Compound	System	Functional	Remark	Ga 2p3/2 core-level shift with respect to the substrate line [eV]
amorphous InGaZnO4 with a surface OH density of 6.9 nm⁻²	Ga atom (in C2H5Ga; bonded to C, and to 3 O of the surface) of the adsorbed product of the step O-H* + O-GaEt2* → (O)2GaEt* + C2H6 (earlier: GaEt3 binds at O-H and loses Et as C2H6), surface coverage 0.86 nm⁻²	HSE06 ΔSCF on r2SCAN+rVV10 geometries	its lab check passed, but had no case like this; one small patch, and a learned potential made the glass; the surface is metastable, as it has a lower form; the product may have lower forms	0.35
pristine (010) facet of β-phase Ga2O3	surface Ga atom (bonded to 5 O; 1.7 Å below the adsorbate-free surface's top heavy atom) beside the adsorbed product of the step Hf(NMe2)4 → Hf(NMe2)3* + NMe2*, surface coverage 0.73 nm⁻²	HSE06 ΔSCF on r2SCAN+rVV10 geometries	its lab check passed, but had no case like this; the surface is metastable, as it has a lower form; the product may have lower forms	0.63